First-principles data

[DFT (PBEsol)] Cr3Si-type V3Pt, Cd_Pt, 1 in every 8 substituted: substitutional energy = 2.86 eV
[r2SCAN+rVV10] chalcopyrite-type ZnSnP2, S_P, 1 in every 16 substituted (remark: doubtful: it includes the strain energy of another functional's geometry): substitutional energy = 0.21 eV
[SevenNet-l3i5 (machine-learned potential)] TiV2Ir (F-43m), Cr substituting for V (next to 4 Ti and 4 V), 1 in 16: substitutional energy = -0.24 eV
[PET-OMat-S (machine-learned potential)] tetragonal InTe (indium monotelluride) (I4/mcm), Er atom occupying an In lattice site (4-fold site), site fraction 1/16: substitutional energy = -1.91 eV